- tungsten trichloride in R-3c: r2SCAN+U+rVV10 atomic volume 22.3 Å3/atom
- LuSbO3 in R-3: GGA-PBE ΔH_f -2.36 eV atom⁻¹
- Cs2Ag3InSe4 in P42/nnm: HSE theoretical band-gap energy 1.71 eV
- NdO3Y in Cmc21: r²SCAN ΔH_f -3.71 eV atom⁻¹
- C2ScW in I41/amd: r²SCAN ΔH_f -0.44 eV atom⁻¹
- AuHfIn in F-43m: GGA-PBE ΔH_f -0.40 eV atom⁻¹
- MnSi2Ti2 in Immm: r²SCAN atomic volume 14.5 Å3/atom
- Be4N4NaY in I4/mcm: r²SCAN atomic volume 10.6 Å3/atom
- ThNiP2 in P21/m: r²SCAN atomic volume 17.9 Å3/atom
- C2Cl2N2 in Immm: r2SCAN+D4 ΔH_f 0.46 eV atom⁻¹
- Li2MgNi3O6 in C2/m: r²SCAN ΔH_f -1.72 eV atom⁻¹
- RbLiSiP2 in Cmme: r2SCAN+rVV10 theoretical band-gap energy 1.30 eV
- CdLi2MgZr2 in P3m1: r²SCAN ΔH_f 0.00 eV atom⁻¹
- Co4Fe5Ge3O16 in Cm: r2SCAN+U (remark: the magnetic order is undecided) maximum magnetic moment on an individual atom 3.91 μB, μ_0M_s 0.95 T, lowest energy among non-FM spin configurations, referenced to FM -69 meV per magnetic atom
- K2PtSe6 in C2/c, NSP calculation: r2SCAN+rVV10 ΔH_f -0.59 eV atom⁻¹
- GaMg3Yb4 in Im-3m: r²SCAN ΔH_f -0.22 eV atom⁻¹
- NaMgPO4·H2O in Pmn21: HSE theoretical band-gap energy 6.63 eV
- Pb2O(SeO4) in C2/m: an optimally tuned hybrid with spin-orbit coupling theoretical band-gap energy 4.06 eV
- Ca2MnO6Os in P21/c: r2SCAN+U theoretical direct band gap 0.28 eV
- MgNa2O2 in P-3m1: GGA-PBE atomic volume 15.1 Å3/atom
- ZnMoO4 in F-43m: r²SCAN mass per unit volume 2.45 g/cc, E_coh 5.02 eV atom⁻¹ [observed: ZnMoO4 (P-1): density 4.34 g/cm³]
- Cs5GdTe4 in I-4: GGA-PBE ΔH_f -1.15 eV atom⁻¹
- NaMn4O8 in I4/m, element: Na: r2SCAN+U mean binding energy of sodium in the compound 3.00 eV atom⁻¹, V_avg for 100% Na extraction 3.00 V, volume change upon sodium uptake relative to the sodium-free structure 2.7 %, ΔE vs. competing phases (all Na extracted) 8 meV/atom, maximum lattice strain upon complete sodium deintercalation 2.6 %
- RbCeTe2 in R-3m: GGA-PBE mass per unit volume 4.87 g/cc, energy above the convex hull of competing phases -111 meV/atom, E_coh 3.86 eV atom⁻¹
- F6GaLiMg in P-31c: r²SCAN atomic volume 10.1 Å3/atom
- Li2HgCdO2BrCl in Pmma: GGA-PBE mass per unit volume 5.14 g/cc, E_coh 2.83 eV atom⁻¹
- B2CaGeO6 in C2/c: r²SCAN ΔH_f -2.50 eV atom⁻¹
- SrFeZn2H8 in P-3m1: r²SCAN magnetic moment 0.00 Bohr magnetons per atom
- caesium tetraiodocadmate in Cmc21: r2SCAN+rVV10 energy above the convex hull of competing phases 67 meV/atom
- Mn2NaO4 in P4122: r²SCAN atomic volume 11.0 Å3/atom
- BaNiO5Y2 in Immm: r2SCAN linear response, mean field mean-field Néel temperature T_N from linear-response theory 278 K
- RbRh2Te2 in I4/mmm: r2SCAN+rVV10 mass per unit volume 7.07 g/cc, E_coh 4.01 eV atom⁻¹, DOS(E_F) 0.765 per eV per atom